Simulation summary

With the learned potential PET-MAD (on structures that it relaxed and DFT didn't), we obtain for tetragonal N₆Ta₂Ti₃ in I4̄m2, No. 119 (ion: Cu, by: interstitial) a Cu interstitial migration barrier (MLIP) of 0.49 eV.

Calculations on hexagonal B₆Ta₂Ti in P6/mmm, No. 191 (ion: Cu, by: interstitial) with the learned potential PET-MAD (on structures that it relaxed and DFT didn't) yield a Cu interstitial migration barrier (MLIP) of 0.31 eV.

With the learned potential PET-MAD (on structures that it relaxed and DFT didn't), we obtain for Lu3Ir7B2 in R-3m (ion: Cu, by: interstitial) a Cu interstitial migration barrier (MLIP) of 0.34 eV.